Computed values

the gas-phase reaction Co(EtCp)2 → Co + [CH3][CH2][C]1[CH][CH][CH][CH]1[CH]1[CH][CH][CH][C]1[CH2][CH3] / PBE0-D3(BJ) (remark: a ground state's spin is unsure; a bond opens before this saddle, over an unknown barrier) / transition-state imaginary frequency, given as a positive number 493 cm⁻¹ / shortest Co-C distance in the transition state (breaking bond) 2.262 Å / longest Co-C distance in the transition state (breaking bond) 2.584 Å / C–C distance at the transition state (forming bond) 1.953 Å
gas-phase reaction Mo(OEt)5 → MoH(OEt)4 + MeCHO / PBE0-D3(BJ) / absolute value of the TS imaginary frequency 124 cm⁻¹ / transition-state C-H bond length (bond being broken) 2.029 Å / transition-state Mo-O bond length (bond being broken) 2.511 Å / d(Mo-H) of the forming bond in the transition state 1.739 Å
the gas-phase reaction GeMe4 + NH3 → GeMe3(NH2) + CH4 / PBE0-D3(BJ) / absolute value of the TS imaginary frequency 570 cm⁻¹ / transition-state N-H bond length (bond being broken) 1.098 Å / transition-state Ge-C bond length (bond being broken) 2.586 Å / d(C-H) of the forming bond in the transition state 1.696 Å / d(Ge-N) of the forming bond in the transition state 2.038 Å
the gas-phase reaction MoMe6 + H2O → MoMe5(OH) + CH4 / PBE0-D3(BJ) / absolute value of the TS imaginary frequency 1269 cm⁻¹ / transition-state O-H bond length (bond being broken) 1.245 Å / transition-state Mo-C bond length (bond being broken) 2.464 Å / d(C-H) of the forming bond in the transition state 1.366 Å / d(Mo-O) of the forming bond in the transition state 2.187 Å
gas-phase reaction Al(OEt)3 + H2S → Al(OEt)2(SH) + EtOH / PBE0-D3(BJ) / absolute value of the TS imaginary frequency 656 cm⁻¹ / transition-state S-H bond length (bond being broken) 1.511 Å / transition-state Al-O bond length (bond being broken) 1.784 Å / d(O-H) of the forming bond in the transition state 1.407 Å / d(Al-S) of the forming bond in the transition state 2.445 Å
gas-phase reaction LaCp3 + HF → LaCp2F + CpH / PBE0-D3(BJ) / absolute value of the TS imaginary frequency 948 cm⁻¹ / transition-state F-H bond length (bond being broken) 1.224 Å / transition-state La-C bond length (bond being broken) 3.062 Å / d(C-H) of the forming bond in the transition state 1.350 Å / d(La-F) of the forming bond in the transition state 2.386 Å
the gas-phase reaction W(NMe2)6 + NH3 → W(NH2)(NMe2)5 + HNMe2 / PBE0-D3(BJ) / absolute value of the TS imaginary frequency 777 cm⁻¹ / transition-state N-H bond length (bond being broken) 1.175 Å / transition-state W-N bond length (bond being broken) 2.431 Å / d(N-H) of the forming bond in the transition state 1.315 Å / d(W-N) of the forming bond in the transition state 2.298 Å
gas-phase reaction PEt3 + NH3 → PEt2(NH2) + C2H6 / PBE0-D3(BJ) / absolute value of the TS imaginary frequency 466 cm⁻¹ / transition-state N-H bond length (bond being broken) 1.069 Å / transition-state P-C bond length (bond being broken) 2.473 Å / d(C-H) of the forming bond in the transition state 1.806 Å / d(P-N) of the forming bond in the transition state 1.886 Å
the gas-phase reaction Al(EtCp) → AlH + cyclo[C(CHCH3)CHCHCHCH] / PBE0-D3(BJ) / transition-state imaginary frequency, given as a positive number 104 cm⁻¹ / breaking C-H bond distance at the TS 2.688 Å / breaking Al-C bond distance at the TS 2.15 Å / Al–H distance in the transition state, forming bond 1.606 Å
the gas-phase reaction V(OMe)4 + H2O → V(OH)(OMe)3 + MeOH / PBE0-D3(BJ) / absolute value of the TS imaginary frequency 923 cm⁻¹ / transition-state O-H bond length (bond being broken) 1.230 Å / transition-state V-O bond length (bond being broken) 1.986 Å / d(O-H) of the forming bond in the transition state 1.172 Å / d(V-O) of the forming bond in the transition state 2.040 Å
gas-phase reaction TeH(nPr) → TeH2 + propene / PBE0-D3(BJ) / absolute value of the TS imaginary frequency 141 cm⁻¹ / transition-state C-H bond length (bond being broken) 1.130 Å / transition-state Te-C bond length (bond being broken) 3.727 Å / d(Te-H) of the forming bond in the transition state 2.450 Å
gas-phase reaction CoCp(C2H4)2 + NH3 → Co(NH2)(C2H4)2 + CpH / ωB97M-V (remark: spin-contaminated) / absolute value of the TS imaginary frequency 1054 cm⁻¹ / transition-state N-H bond length (bond being broken) 1.513 Å / transition-state Co-C bond length (bond being broken) 3.231 Å / d(C-H) of the forming bond in the transition state 1.278 Å / d(Co-N) of the forming bond in the transition state 1.950 Å
gas-phase reaction Sr(OiPr)2 → Sr(OH)(OiPr) + propene / PBE0-D3(BJ) / absolute value of the TS imaginary frequency 462 cm⁻¹ / transition-state C-H bond length (bond being broken) 1.719 Å / transition-state O-C bond length (bond being broken) 1.552 Å / d(O-H) of the forming bond in the transition state 1.053 Å
gas-phase reaction Si(NMe2)(OMe)3 → SiH(OMe)3 + MeN=CH2 / PBE0-D3(BJ) (remark: a structure keeps a stray imaginary mode) / absolute value of the TS imaginary frequency 835 cm⁻¹ / transition-state C-H bond length (bond being broken) 1.870 Å / transition-state Si-N bond length (bond being broken) 1.848 Å / d(Si-H) of the forming bond in the transition state 1.740 Å
gas-phase reaction Y(NEtMe)3 → YH(NEtMe)2 + MeN=CHMe / PBE0-D3(BJ) / absolute value of the TS imaginary frequency 276 cm⁻¹ / transition-state C-H bond length (bond being broken) 2.090 Å / transition-state Y-N bond length (bond being broken) 2.375 Å / d(Y-H) of the forming bond in the transition state 2.089 Å
gas-phase reaction SiH2Br2 + NH3 → SiH2Br(NH2) + HBr / PBE0-D3(BJ) / absolute value of the TS imaginary frequency 118 cm⁻¹ / transition-state N-H bond length (bond being broken) 1.237 Å / transition-state Si-Br bond length (bond being broken) 3.474 Å / d(Br-H) of the forming bond in the transition state 1.735 Å / d(Si-N) of the forming bond in the transition state 1.794 Å